compound & symmetry & functional & remark & net magnetic moment μ [μB/atom] \\
\hline
K$_{2}$O$_{2}$Pb & P$\bar{1}$, triclinic & DFT-r2SCAN & - & 0.00 \\
Mg$_{8}$O$_{32}$P$_{8}$Sr$_{3}$V & P$\bar{3}$, trigonal & PBE0 & the magnetic order is undecided & 0.06 \\
Pd$_{2}$Pt$_{3}$Sr & P6/mmm, hexagonal & DFT-PBEsol & - & 0.00 \\
Nb$_{4}$Se$_{10}$W & Cmcm, orthorhombic & r2SCAN+rVV10 & - & 0.00 \\
BaY2CoO5 & Pnma & DFT-HSE06 & - & 0.00 \\
CdO$_{4}$Sc$_{2}$ & Fd$\bar{3}$m, cubic & r2SCAN+rVV10 & - & 0.00 \\
Pb23HgO24 & Amm2 & r2SCAN+rVV10 & - & 0.00 \\
GdO$_{9}$V$_{3}$ & P2$_{1}$/m, monoclinic & r2SCAN+rVV10 & - & 0.00 \\